Computed values

TiCuAs2 [P4/nmm] by PBE → formation energy -0.41 eV per atom
Li₂GeAs₂ [Ibam, #72] by r2SCAN → formation energy -0.43 eV per atom
CuMn₃LiP₃ [Pmn2₁, #31] by r2SCAN → formation energy -0.51 eV per atom
O3-Ni₂Na₃SbO₆ by r2SCAN+U → formation energy -1.73 eV per atom
Hf2Mo3Re [P63/mmc] by r2SCAN → formation energy -0.24 eV per atom
K2LiSbS3 [Cc] by PBE → formation energy -0.95 eV per atom
H₃B₇O₉ [C2, #5] by PBE → formation energy -1.86 eV per atom
AgKSe [P4/nmm, #129] by rev-vdW-DF2 → formation energy -0.68 eV per atom